DFT results

Task: estimate the DFT (PBEsol) result for a Ga atom occupying an In lattice site in CaIn2 (P6_3/mmc, hexagonal) (6.25% Ga-doped, under -2.4% (0001) epitaxial strain).
Answer: a-axis lattice constant 4.742 angstrom, cell parameter along the c axis 7.674 angstrom, ⟨d⟩ from the doped site to its 7 NNs 2.933 angstrom and per-atom volume change ΔV/V0 -0.656 %

Task: estimate the r2SCAN meta-GGA result for the (010) surface of m-ZrO2 (film 7.8 angstroms in thickness).
Answer: electron affinity (EA) 1.26 eV
When ZrO2 (phase not stated) is measured, the electron affinity is 2.5 eV.